amorphous Hf30Zr25Ti23Al22 oxide / r2SCAN+rVV10 (remark: a learned potential made the glass) / electronic dielectric constant εel 4.35 / ε(0) 19.5
non-crystalline Ge0.67Zr0.22Ta0.11Ox / r2SCAN with HSE06's shift (remark: a learned potential made the glass) / calculated Tauc gap energy ET 5.124 eV / refractive index at 633 nm 1.822